With rev-vdW-DF2, we obtain for the decomposition of adsorbed Al(CH3CH(CH2)CH3)Br2 to surface-bound Al(CH3CH(CH2)CH3)Br and one Br adatom on the Al-terminated (110) surface of Al3Ta a length of the breaking Al-Br bond in the transition state of 3.38 Å, a magnitude of the imaginary vibrational wavenumber at the saddle point, slab kept rigid of 33 1/cm, a net adsorbate charge at the transition state from Bader analysis of -1.05 e and a ZPE(TS) − ZPE(reactant state) of 0.00 eV.